Compound; Method; Remark; Result
pseudomorphic Fe/Pd(100); rev-vdW-DF2; the same calculation in r2SCAN+rVV10 missed its lab check on wetting; "energy per atom to add monolayer 1 from the unstrained bulk metal (negative if it wets) 0.34 eV; energy per atom to add monolayer 2 from the unstrained bulk metal 0.06 eV; energy per atom to add monolayer 3 from the unstrained bulk metal -0.01 eV; change in surface energy from the first monolayer, against the bulk metal 0.71 J/m²; binding energy per atom of the first monolayer against free atoms (positive if bound) 4.69 eV; energy per atom to bury the first monolayer under the substrate's top layer -0.79 eV"
pseudomorphic Ru on Ta(100); GGA-PBEsol; the same calculation in r2SCAN+rVV10 missed its lab check on wetting; "energy per atom to add monolayer 1 from the unstrained bulk metal (negative if it wets) -0.74 eV; energy per atom to add monolayer 2 from the unstrained bulk metal 0.94 eV; energy per atom to add monolayer 3 from the unstrained bulk metal 0.67 eV; change in surface energy from the first monolayer, against the bulk metal -1.10 J/m²; binding energy per atom of the first monolayer against free atoms (positive if bound) 8.50 eV; energy per atom to bury the first monolayer under the substrate's top layer 0.41 eV"
pseudomorphic Pd/Cu(110); GGA-PBEsol; the same calculation in r2SCAN+rVV10 missed its lab check on wetting; "energy per atom to add monolayer 1 from the unstrained bulk metal (negative if it wets) -0.10 eV; energy per atom to add monolayer 2 from the unstrained bulk metal 0.18 eV; energy per atom to add monolayer 3 from the unstrained bulk metal 0.16 eV; change in surface energy from the first monolayer, against the bulk metal -0.17 J/m²; binding energy per atom of the first monolayer against free atoms (positive if bound) 4.54 eV; energy per atom to bury the first monolayer under the substrate's top layer -0.10 eV"
pseudomorphic Ru/Au(111); GGA-PBEsol; the same calculation in r2SCAN+rVV10 missed its lab check on wetting; "energy per atom to add monolayer 1 from the unstrained bulk metal (negative if it wets) 1.85 eV; energy per atom to add monolayer 2 from the unstrained bulk metal -0.27 eV; energy per atom to add monolayer 3 from the unstrained bulk metal 0.22 eV; change in surface energy from the first monolayer, against the bulk metal 4.12 J/m²; binding energy per atom of the first monolayer against free atoms (positive if bound) 5.91 eV; energy per atom to bury the first monolayer under the substrate's top layer -0.65 eV"
pseudomorphic Ir/Cu(111); RPBE; the same calculation in r2SCAN+rVV10 missed its lab check on wetting; "energy per atom to add monolayer 1 from the unstrained bulk metal (negative if it wets) 0.36 eV; change in surface energy from the first monolayer, against the bulk metal 0.99 J/m²; binding energy per atom of the first monolayer against free atoms (positive if bound) 6.17 eV; energy per atom to bury the first monolayer under the substrate's top layer 0.03 eV"
pseudomorphic V/Nb(100); RPBE; the same calculation in r2SCAN+rVV10 missed its lab check on wetting; "energy per atom to add monolayer 1 from the unstrained bulk metal (negative if it wets) 0.15 eV; energy per atom to add monolayer 2 from the unstrained bulk metal 0.16 eV; energy per atom to add monolayer 3 from the unstrained bulk metal 0.10 eV; change in surface energy from the first monolayer, against the bulk metal 0.21 J/m²; binding energy per atom of the first monolayer against free atoms (positive if bound) 4.69 eV; energy per atom to bury the first monolayer under the substrate's top layer -0.07 eV"
pseudomorphic Pt/V(100); r2SCAN+rVV10; "this method missed its lab check on wetting; the slab's magnetism may be an artefact"; "energy per atom to add monolayer 1 from the unstrained bulk metal (negative if it wets) -1.49 eV; energy per atom to add monolayer 2 from the unstrained bulk metal 0.29 eV; energy per atom to add monolayer 3 from the unstrained bulk metal 0.22 eV; change in surface energy from the first monolayer, against the bulk metal -2.69 J/m²; binding energy per atom of the first monolayer against free atoms (positive if bound) 7.60 eV; energy per atom to bury the first monolayer under the substrate's top layer 0.24 eV"
pseudomorphic titanium on a bare ZrN (100) surface; RPBE; the same calculation in r2SCAN+rVV10 missed its lab check on wetting; "energy per atom to add monolayer 1 from the unstrained bulk metal (negative if it wets) 0.43 eV; energy per atom to add monolayer 2 from the unstrained bulk metal -0.26 eV; energy per atom to add monolayer 3 from the unstrained bulk metal 0.09 eV; change in surface energy from the first monolayer, against the bulk metal 0.66 J/m²; binding energy per atom of the first monolayer against free atoms (positive if bound) 4.38 eV"
pseudomorphic V/Co(0001); rev-vdW-DF2; the same calculation in r2SCAN+rVV10 missed its lab check on wetting; "energy per atom to add monolayer 1 from the unstrained bulk metal (negative if it wets) 0.36 eV; energy per atom to add monolayer 2 from the unstrained bulk metal 0.15 eV; energy per atom to add monolayer 3 from the unstrained bulk metal 0.25 eV; change in surface energy from the first monolayer, against the bulk metal 1.08 J/m²"
pseudomorphic Cu on Al(111); r2SCAN+rVV10; this method missed its lab check on wetting; "energy per atom to add monolayer 1 from the unstrained bulk metal (negative if it wets) 0.26 eV; energy per atom to add monolayer 2 from the unstrained bulk metal 0.20 eV; energy per atom to add monolayer 3 from the unstrained bulk metal 0.20 eV; change in surface energy from the first monolayer, against the bulk metal 0.59 J/m²; binding energy per atom of the first monolayer against free atoms (positive if bound) 3.88 eV; energy per atom to bury the first monolayer under the substrate's top layer -0.38 eV"
pseudomorphic Au/Fe(100); RPBE; the same calculation in r2SCAN+rVV10 missed its lab check on wetting; "energy per atom to add monolayer 1 from the unstrained bulk metal (negative if it wets) -0.66 eV; energy per atom to add monolayer 2 from the unstrained bulk metal 0.00 eV; energy per atom to add monolayer 3 from the unstrained bulk metal 0.04 eV; change in surface energy from the first monolayer, against the bulk metal -1.30 J/m²; binding energy per atom of the first monolayer against free atoms (positive if bound) 3.12 eV; energy per atom to bury the first monolayer under the substrate's top layer 1.11 eV"
pseudomorphic Cu/Rh(111); RPBE; the same calculation in r2SCAN+rVV10 missed its lab check on wetting; "energy per atom to add monolayer 1 from the unstrained bulk metal (negative if it wets) -0.15 eV; energy per atom to add monolayer 2 from the unstrained bulk metal -0.02 eV; energy per atom to add monolayer 3 from the unstrained bulk metal 0.03 eV; change in surface energy from the first monolayer, against the bulk metal -0.39 J/m²; binding energy per atom of the first monolayer against free atoms (positive if bound) 3.19 eV; energy per atom to bury the first monolayer under the substrate's top layer 0.27 eV"